{"compound": "H-decorated O vacancy near the interface of amorphous HfO2 on amorphous InGa3Zn2O8", "system": "at a depth of 1.4 Å in amorphous InGa3Zn2O8 from interface 1", "method": "TASK", "remark": "one site in one model; shallow levels aren't counted; the passivant doesn't stay bonded at the defect; includes a wider rearrangement of the stack; its depth differs with its charge", "stable charge with the Fermi level at the VBM of amorphous InGa3Zn2O8 [e]": 3, "stable charge with the Fermi level at the CBM of amorphous InGa3Zn2O8 [e]": 1}
{"compound": "oxygen interstitial close to the amorphous Al2O3/amorphous InGa3Zn2O8 interface", "system": "2.9 Å inside a-Al2O3 from interface 2, coordinated by 2 O (q = +2) or 3 Al (q = -2)", "method": "r2SCAN", "remark": "one site in one model; shallow levels aren't counted", "stable charge with the Fermi level at the VBM of amorphous InGa3Zn2O8 [e]": 1, "stable charge with the Fermi level at the CBM of amorphous InGa3Zn2O8 [e]": -2}